First-principles data

gaseous Dy(C5Me5)2(C5HMe4) (C5HMe4 has SMILES Cc1c(C)c(C)[cH-]c1C), derived from the crystal (space group P-1, 4 formula units per primitive cell)
functional: rev-vdW-DF2
dipole moment: 2.98 D
mean Dy-C bond length: 2.650 Å

the reaction NH* → H* + N* on Al/Co-terminated CoAl(110) precovered with 14.3 Al per nm², 0.91 nm² cell
functional: rev-vdW-DF2
remark: this method missed its lab check on clean surfaces' barriers; the surface itself rearranges
reverse activation barrier from the separately adsorbed products: 1.78 eV

unfunctionalized (10-10) face of ZnO in the wurtzite structure, adsorbed product of the step Zr(NMe2)4 → Zr(NMe2)3* + NMe2*, surface coverage 0.75 nm⁻²
functional: r2SCAN on r2SCAN+rVV10 geometries
remark: the product may have lower forms
shift of the vacuum level by the adsorbate (relative to the adsorbate-free surface): -1.11 eV

amorphous Ga-Zn-O with Ga:Zn = 2:1, Ga atom (bonded to 5 O at 1.84 to 2.00 Å), defect-free, melt-quenched sample 4
functional: r2SCAN
remark: such values missed their lab check; a learned potential made the glass
quadrupole coupling C_Q of ⁷¹Ga: 4.9 MHz
field-gradient asymmetry η: 0.79